Simulation summary

- gallium antimonate (GaSbO4) (space group I4_1md, no. 109): GLLB-SC calculated GLLB-SC band gap 3.09 eV
- Ba4OI6 (space group P63mc): GLLB-SC calculated GLLB-SC band gap 6.72 eV
- CaMg2As2 (space group P-3m1, no. 164): GLLB-SC calculated GLLB-SC band gap 2.60 eV